Within DFT (LDA), trigonal BaMgBiH (P3m1) is found to have an energy of formation of -0.74 eV/atom.

Within DFT (LDA), tetragonal In2TeS4 (I4/m) (remark: doubtful: it includes the strain energy of another functional's geometry) is found to have an energy of formation of -0.44 eV/atom.

orthorhombic CaIrAg (Imma) was studied in DFT (PBEsol), where its energy of formation equals -0.24 eV/atom.

rhombohedral YOsH6 (R-3m) was studied in hybrid DFT (HSE06) (remark: doubtful: it includes the strain energy of another functional's geometry), where its energy of formation equals -0.25 eV/atom.

tetragonal Sr2BiBr2 (I4/mmm) was studied in GAM, where its energy of formation equals -1.22 eV/atom.

Within DFT (PBEsol), trigonal In2Ga4P3Sb3 (P3m1) is found to have an energy of formation of -0.17 eV/atom.

Within MACE-MPA-0 (machine-learned potential), TiZn2Si (P4/mmm) is found to have an energy of formation of -0.32 eV/atom.

monoclinic RbPbSbBr2Cl4 (C2) was studied in DFT (PBEsol), where its energy of formation equals -1.21 eV/atom.

Within r2SCAN+D3(BJ), monoclinic IrRh2P3I5Cl (Cm) is found to have an energy of formation of -0.54 eV/atom.

Ti4Pd3PtGe4 (P-43m) was studied in DFT (r2SCAN), where its energy of formation equals -0.75 eV/atom.

Within DFT (r2SCAN), orthorhombic Hf3Sc5In (Imm2) is found to have an energy of formation of -0.04 eV/atom.

Within DFT (PBEsol), rhombohedral ordered Ga0.5In0.5S0.5Se0.5 (R3m) is found to have an energy of formation of -0.41 eV/atom.

tetragonal Fr2AgBiBr2Cl4 (I4/mmm) was studied in r2SCAN+D3(BJ)-ATM, where its energy of formation equals -1.56 eV/atom.

Within rMS-RPBEl, rhombohedral YNbP2 (R-3m) is found to have an energy of formation of -1.12 eV/atom.

Ir3Si (I4/mcm) was studied in DFT (LDA) (remark: doubtful: it includes the strain energy of another functional's geometry), where its energy of formation equals -0.41 eV/atom. In experiments on it, the formation enthalpy is -0.398 eV/atom (298 K).

Within MACE-MPA-0 (machine-learned potential), rhombohedral YOH (R-3m) is found to have an energy of formation of -2.41 eV/atom.

Within MACE-MPA-0 (machine-learned potential), tetragonal CaAuRuSi2 (I-4m2) is found to have an energy of formation of -0.55 eV/atom.

KBaSb (P4/nmm) was studied in rVV10, where its energy of formation equals -0.71 eV/atom.

monoclinic PdAg4Sn (C2/m) was studied in MACE-MPA-0 (machine-learned potential), where its energy of formation equals -0.10 eV/atom.

Ti2SiGe (Amm2) was studied in DFT (r2SCAN), where its energy of formation equals -0.70 eV/atom.

Within r2SCAN+rVV10, Hf3NbS8 (P-3m1) is found to have an energy of formation of -1.69 eV/atom.

Within BEEF-vdW, TaNi4Ga (F-43m) is found to have an energy of formation of -0.22 eV/atom.

orthorhombic Ga2AlPN2 (Imm2) was studied in PET-OMAD-S (machine-learned potential), where its energy of formation equals -0.53 eV/atom.

Within DFT (r2SCAN), tetragonal MgHfCu2 (P4/mmm) is found to have an energy of formation of -0.09 eV/atom.

hexagonal Mg4IrAgSn2 (P-6m2) was studied in DFT (PBEsol), where its energy of formation equals -0.27 eV/atom.

Within PET-MAD-S 1.6 (machine-learned potential), orthorhombic ordered Ga0.6Al0.4N (Imm2) is found to have an energy of formation of -1.06 eV/atom.

Within SOGGA11, BeZn2SeTeS (Cm) is found to have an energy of formation of -0.57 eV/atom.

Within DFT (PBEsol), rhombohedral LiCa2AgCl6 (R3) is found to have an energy of formation of -1.93 eV/atom.

monoclinic ZrTi2Se3H3I3 (Cm) was studied in MS-B86bl (remark: doubtful: it includes the strain energy of another functional's geometry), where its energy of formation equals -0.74 eV/atom.

Within vdW-DF, LuScTiCo3 (C2/m) (remark: doubtful: it includes the strain energy of another functional's geometry) is found to have an energy of formation of -0.31 eV/atom.

Within hybrid DFT (HSE06), cubic ordered HgTe0.25Se0.75 (P-43m) is found to have an energy of formation of -0.29 eV/atom.

rhombohedral Y2SbTe (R-3m) was studied in optB88-vdW, where its energy of formation equals -1.36 eV/atom.